formula; symmetry; functional; optical dielectric constant calculated with r2SCAN
Ag2KS4Sb; #154; r²SCAN; 5.91